clean Si(100)-p(2×2) (buckled dimers) + 13.5 F/nm², one impact of a neutral 25 eV Ar atom, incident along the normal, on a line that passes 0.72 Å from F 1.0 Å above the top and 1.81 Å from Si 0.2 Å below the top, slab at 0 K by r2SCAN+rVV10 on r2SCAN geometries (remark: not checked against measurements; one trajectory, not a mean) => reaction energy for initial slab + free projectile → relaxed slab + outgoing species at rest 2.85 eV
pristine monoclinic HfO2(-111), one impact of a neutral 25 eV Ar atom, incident along the normal, aimed at a point 0.1 Å from the highest atom, which is O, on a line that passes 0.10 Å from O at the top and 1.82 Å from Hf 0.9 Å below the top, slab at 0 K by r2SCAN+rVV10 on r2SCAN geometries (remark: not checked against measurements; one trajectory, not a mean) => reaction energy for initial slab + free projectile → relaxed slab + outgoing species at rest 1.79 eV
bare W(100), one impact of a neutral 15 eV He atom, incident along the normal, on a line that passes 1.46 Å from W at the top and 1.59 Å from W at the top, slab at 0 K by RPBE on r2SCAN geometries (remark: not checked against measurements; one trajectory, not a mean; too near zero to tell its sign) => reaction energy for initial slab + free projectile → relaxed slab + outgoing species at rest 0.01 eV